DFT results

tetragonal Sr<sub>2</sub>TiRuO<sub>6</sub> (P4/mmm, #123) by GGA-PBEsol -> DOS near E<sub>F</sub> (about ±0.2 eV) 0.361 states/eV per atom, spin polarization P close to the Fermi level 21.16 %, maximum site-projected spin moment 0.411 μ_B
MnP-type PtSi, +2.4% shear strain between [100] and [001] by PET-OMat-S (machine-learned potential) -> strain energy per atom 2.618 meV per atom, shearing stress 2.280 GPa